Mg-doped polar orthorhombic HfO₂ (Pca2₁) with Mg on 6.25% of cation sites and charge-compensating vacancies on 3.12% of O sites, (111) film with εxx = εyy = -2% in the film plane, one Hf₃₀Mg₂O₆₂ SQS supercell, homogeneous reversal via space group Pbcm, O atoms traversing the cation planes; r2SCAN+rVV10; average volume per cation in the transition-state structure: 32.01 Å^3; calculated E_gap (at the transition state): 4.00 eV
strontium and hafnium co-doped zinc blende GaN, 12.5 at.% Sr and 12.5 at.% Hf on the cation sublattice, stress-free, Ga₃₆Sr₆Hf₆N₄₈ SQS supercell, one configuration; r2SCAN+rVV10; cell volume divided by the number of cation sites: 25.46 Å^3